With PET-OMat-S (machine-learned potential), we obtain for Nb₂RhNiCu₂Al₂ [P4̄m2] an energy of formation of -0.34 eV per atom.

With PBEsol, we obtain for MgCdZr₂Zn₂ [Imma] an energy of formation of -0.14 eV per atom.

Calculations on HfSn₂S₅Se [P3m1] with r2SCAN+D3(BJ) yield an energy of formation of -0.97 eV per atom.

With r2SCAN, we obtain for Mg₂Zn₂STe₂Se [Pm] an energy of formation of -0.96 eV per atom.